- monoclinic InGa3As3N (Pm): LDA (remark: doubtful: it includes the strain energy of another functional's geometry) formation enthalpy -0.26 eV atom⁻¹
- Mn2CoAl (F-43m): PBEsol+SOC maximum site-projected spin moment 3.056 μB, largest orbital moment magnitude on any atom 0.061 μB
- Cu2ZnPbSe4 (I-4): PBEsol (remark: without LO-TO splitting) highest Γ-point phonon frequency 207 cm⁻¹
- Cd2SnS2Te (P3m1): PET-MAD-S 1.6 (machine-learned potential) bulk modulus B 56 GPa
- rhombohedral CuGaSn2O6 (R3): r2SCAN (remark: doubtful: the average over energy may be far from the value at the Fermi level itself, and can even change the other way) near-Fermi-level density of states (DOS, window half-width ≈ 0.2 eV) 0.733 states/eV per atom
- tetragonal Fe5NiGa2 (I4/mmm): HSE06 calculated bandgap energy 0.00 eV
- cubic Sr6AlFeO2 (Fm-3m), -1.5% uniaxial strain along [111]: BEEF-vdW near-Fermi-level density of states (DOS, window half-width ≈ 0.2 eV) 0.990 states/eV per atom, electron spin polarization in an energy window around EF -87.68 %, maximum site-projected spin moment 2.809 μB
- tetragonal BaSr3S4 (P4/mmm): PBEsol Debye temperature from elastic constants 308.8 K
- monoclinic YLuGa2Te6 (Cm): rVV10 (remark: doubtful: the gap is so narrow that the bands may be inverted) hole eff. mass (directional harmonic avg.) 0.298 m0
- tetragonal Co2Pt8ZnCd (I4/mmm), at 15 GPa: PBEsol+SOC total magnetic moment per atom 0.42 μB per atom
- AuNiIn (F-43m), on the lattice of AuAgIn: r2SCAN lowest ω_opt(Γ) (< 0 if imaginary) 52.60 cm⁻¹
- trigonal Al2PAs (P3m1), +2.4% biaxial strain in the (0001) plane: PET-OMAD-S (machine-learned potential) total energy per atom referenced to zero strain 12.32 meV/atom, mean in-plane normal stress in the tension-positive convention 3.709 GPa
- Mg3ZnZr4Bi4 (I4mm): r2SCAN+SOC volume per atom 24.1 A^3/atom
- monoclinic Rb2KTlCl4 (P2/m): PBEsol (remark: doubtful) hole eff. mass (directional harmonic avg.) 1.728 m0
- triclinic Bi2Sb4O8S (P-1): r2SCAN+D4 calculated bandgap energy 1.95 eV
- orthorhombic Mg2ZnO3 (Immm), +2.4% shear strain between [010] and [100]: HSE06 calculated minimum direct band gap 5.269 eV